{"compound": "SrCu2P4", "space_group": "I4/mmm", "method": "LAK", "remark": "doubtful: it includes the strain energy of another functional's geometry", "E_f [eV atom⁻¹]": -0.40}
{"compound": "BiSc3SeTe5", "space_group": "Cm", "method": "r²SCAN+rVV10", "E_f [eV atom⁻¹]": -1.18}
{"compound": "Mo3Cu", "space_group": "P2/m", "method": "r²SCAN", "E_f [eV atom⁻¹]": 0.23}
{"compound": "YAsO2S", "space_group": "P3m1", "method": "HSE06", "E_f [eV atom⁻¹]": -1.85}
{"compound": "PdIrGeSi", "space_group": "Pmn21", "method": "r²SCAN+rVV10", "E_f [eV atom⁻¹]": -0.54}
{"compound": "ZnMg2SSe2", "space_group": "P3m1", "method": "PBEsol", "E_f [eV atom⁻¹]": -1.07}
{"compound": "Ti2ZrHfN4", "space_group": "Pmm2", "method": "PBEsol", "E_f [eV atom⁻¹]": -1.80}
{"compound": "ZnSiS3", "space_group": "R-3", "method": "r²SCAN+D3(BJ)-ATM", "E_f [eV atom⁻¹]": -0.72}
{"compound": "BaZn", "space_group": "Cmcm", "method": "LDA", "remark": "doubtful: it includes the strain energy of another functional's geometry", "E_f [eV atom⁻¹]": -0.11}
{"compound": "ordered Ga2Te1.5Se1.5", "space_group": "P1", "method": "r²SCAN+D3(BJ)-ATM", "E_f [eV atom⁻¹]": -0.54}
{"compound": "MgKCsSe2", "space_group": "I-4m2", "method": "r²SCAN", "E_f [eV atom⁻¹]": -1.15}
{"compound": "Ga2Y2ScN5", "space_group": "R3m", "method": "r²SCAN+D3(BJ)", "E_f [eV atom⁻¹]": -1.20}
{"compound": "RuTi2Mg3", "space_group": "P4/mmm", "method": "r²SCAN+SOC", "E_f [eV atom⁻¹]": -0.15}
{"compound": "Mg4Te5O3", "space_group": "R3", "method": "HSE06", "remark": "doubtful: it includes the strain energy of another functional's geometry", "E_f [eV atom⁻¹]": -0.99}
{"compound": "LiNaClI", "space_group": "Cc", "method": "r²SCAN", "E_f [eV atom⁻¹]": -1.76}
{"compound": "Ni3Ca2As", "space_group": "R-3m", "method": "r²SCAN+rVV10", "E_f [eV atom⁻¹]": -0.39}
{"compound": "Ti3Se", "space_group": "Cmcm", "method": "PBEsol", "E_f [eV atom⁻¹]": -0.71}
{"compound": "Hf2TiN", "space_group": "P63/mmc", "method": "r²SCAN", "E_f [eV atom⁻¹]": -0.94}
{"compound": "CoLaC2", "space_group": "Amm2", "method": "r²SCAN", "E_f [eV atom⁻¹]": -0.35}
{"compound": "GeTa3C3Sn", "space_group": "Amm2", "method": "HSE06", "E_f [eV atom⁻¹]": 0.35}
{"compound": "Mo3WTa", "space_group": "I4mm", "method": "AM05", "E_f [eV atom⁻¹]": -0.11}
{"compound": "ZnHg3S3Te", "space_group": "Pm", "method": "LDA", "remark": "doubtful: it includes the strain energy of another functional's geometry", "E_f [eV atom⁻¹]": -0.34}
{"compound": "W3Ti", "space_group": "Cmcm", "method": "PET-OMat-S (machine-learned potential)", "E_f [eV atom⁻¹]": -0.04}
{"compound": "InPt2Y", "space_group": "Fm-3m", "method": "PBEsol", "E_f [eV atom⁻¹]": -0.90}
{"compound": "TiGeO4", "space_group": "I-4m2", "method": "r²SCAN", "E_f [eV atom⁻¹]": -2.56}
{"compound": "Al4YSr", "space_group": "F-43m", "method": "HSE06", "E_f [eV atom⁻¹]": -0.39}
{"compound": "ZnSr2Ba", "space_group": "P4/mmm", "method": "MACE-MPA-0 (machine-learned potential)", "E_f [eV atom⁻¹]": -0.09}
{"compound": "BeO", "space_group": "Fm-3m", "method": "r²SCAN", "E_f [eV atom⁻¹]": -2.51, "observed": "BeO (P63mc): formation enthalpy = -3.166 eV/atom (298 K)"}
{"compound": "Rb2CsCl3", "space_group": "P-3m1", "method": "HSE06", "E_f [eV atom⁻¹]": -2.06}
{"compound": "LaCsTe2", "space_group": "R-3m", "method": "PET-MAD-S 1.6 (machine-learned potential)", "E_f [eV atom⁻¹]": -1.81}
{"compound": "KBe4As3", "space_group": "P4/mmm", "method": "MACE-MPA-0+D3(BJ) (machine-learned potential)", "E_f [eV atom⁻¹]": -0.22}
{"compound": "Nb2Pd", "space_group": "P4/nmm", "method": "r²SCAN+D3(BJ)-ATM+SOC", "E_f [eV atom⁻¹]": -0.24}